Simulation summary

DFT (r2SCAN) predicts that niobium-site indium (In_Nb) in NbTa3O8 (P4/mmm, #123) (1 in every 4 substituted) has a density of states within about 0.4 eV of the Fermi level of 0.312 states/eV per atom.

MS2 predicts that a neutral Ni vacancy (next to 4 Fe and 8 Ni) in FeNi6Sb (P4/mmm) (32-atom cell) has a density of states within about 0.4 eV of the Fermi level of 0.639 states/eV per atom, a spin polarisation near the Fermi level of -41.94 %, a net spin moment of the cell of 23.41 μB and a largest spin moment on one atom of 3.091 μB.

BLYP predicts that As substituting for Se (site 3 of 3) in Ta2SSe3 (P3m1) (1 in 12) (remark: doubtful) has a density of states within about 0.4 eV of the Fermi level of 0.655 states/eV per atom.

DFT (LDA) gives sulfur-site antimony (Sb_S) (next to 3 W) in TaWS4 (P-6m2, #187) (25% Sb doping) a density of states within about 0.4 eV of the Fermi level of 0.643 states/eV per atom.

r²SCAN+SOC gives Sb substituting for Pb in Sn2PbSi (P21/m) (1 in 8) a density of states within about 0.4 eV of the Fermi level of 0.158 states/eV per atom.

optB88-vdW predicts that WMoGe2Si2 (P4mm, #99) has a density of states within about 0.4 eV of the Fermi level of 0.190 states/eV per atom.

rSCAN gives TiSnS2Se2 (P3m1) a density of states within about 0.4 eV of the Fermi level of 0.115 states/eV per atom.

DFT (LDA) predicts that Zn substituting for Ga (next to 3 N) in Ga6N3AsP2 (P31m) (16.7% Zn) (remark: doubtful) has a density of states within about 0.4 eV of the Fermi level of 0.118 states/eV per atom.

DFT (PBEsol) gives LaSc3 (Pm-3m, #221) a density of states within about 0.4 eV of the Fermi level of 1.660 states/eV per atom, a shear modulus (Hill average) of 15.82 GPa, a Young's modulus (Hill average) of 42.54 GPa, an energy of mixing from La and Sc in the Fm-3m structure of 52.14 meV/atom and a Poisson's ratio (Hill average) of 0.344.

DFT (r2SCAN) predicts that aluminum-site zinc (Zn_Al) in fluorite-type Al2Cu (1 in every 16 substituted) has a density of states within about 0.4 eV of the Fermi level of 0.264 states/eV per atom.

DFT (PBEsol) predicts that indium-site lead (Pb_In) (site 1 of 3) in In3Ga2AsSb4 (R3m, #160) (16.7% Pb doping) has a density of states within about 0.4 eV of the Fermi level of 0.188 states/eV per atom.

DFT (PBEsol) gives TiWTa4Al18 (Cmmm, #65) a density of states within about 0.4 eV of the Fermi level of 0.226 states/eV per atom, a shear modulus (Hill average) of 107.9 GPa, a Young's modulus (Hill average) of 256.5 GPa, a highest zone-centre vibration of the computed cell of 400.0 cm⁻¹ and an energy of mixing from TiTa2Al9 and WTa2Al9 in the Fmmm structure of -6.478 meV/atom.

DFT (r2SCAN) gives a neutral vacancy on the silicon sublattice (V_Si) (next to 2 Si and 6 Zr) in C49 ZrSi2 (supercell of 30 atoms) a density of states within about 0.4 eV of the Fermi level of 0.239 states/eV per atom.

PBE+D3(BJ) gives NbSnS4 (P2/m, #10) a density of states within about 0.4 eV of the Fermi level of 0.357 states/eV per atom.

DFT (PBEsol) gives Fe3NiO4 (Pmmm, #47) (biaxial ε_∥ = +1% in (001) ∥ {110}_cubic) (remark: doubtful) a density of states within about 0.4 eV of the Fermi level of 0.859 states/eV per atom and a spin polarisation near the Fermi level of -72.99 %.

DFT (PBE) predicts that N substituting for C (next to 4 Ti and 2 W) in Ti3WC2 (Ima2) (1 in 8) has a density of states within about 0.4 eV of the Fermi level of 0.664 states/eV per atom.